Calculated properties

Ga–O bond cleavage in GaCl$_2$(H$_2$O)-OGa(OH)$_2$(H$_2$O) (a cluster model of Ga$_2$O$_3$) by H$_3$PO$_4$ in aqueous solution (3 further explicit waters, etchant at 1 mol/L, a path on which the metal first binds the new group) was studied in r²SCAN-D4/SMD//B3LYP-D4 (remark: this method missed its lab check; a structure keeps a stray imaginary mode; includes the metal's uptake of water; the metal may hold too few waters; forms with a further bridge, which can be much lower, were left out), where its Gibbs free energy of the intermediate (bond intact, new non-water ligand on the metal) relative to the separated reactants at 25 °C equals -39.4 kJ/mol.
Within ωB97M-V/C-PCM//B3LYP-D4, H$_2$SO$_5$-driven aqueous oxidation of Si-H in the Si(OSiH$_3$)$_2$(SiH$_3$)-H model cluster of native silicon oxide (3 further explicit waters, etchant at 1 mol/L, its parts already together, multistep oxidation) (remark: this method missed its lab check; a structure keeps a stray imaginary mode) is found to have a ΔG$_{IM}$ relative to the sum of the isolated reactants (adduct intermediate, T = 25 °C) of 67.2 kJ/mol.
aqueous Si-Br bond breaking on post-halogen-etch Si (Si(SiH$_3$)$_3$-Br cluster) with H$_3$PO$_4$ as the attacking species (3 further explicit waters, etchant at 1 mol/L, associative path) was studied in ωB97M-V/C-PCM//B3LYP-D4 (remark: this method missed its lab check), where its ΔG$_{IM}$ relative to the sum of the isolated reactants (adduct intermediate, T = 25 °C) equals 0.3 kJ/mol and its G$_{rel}$ of transition state 2 (H transfer and Si–Br bond rupture, 25 °C, zero at the isolated reactants) equals 15.9 kJ/mol.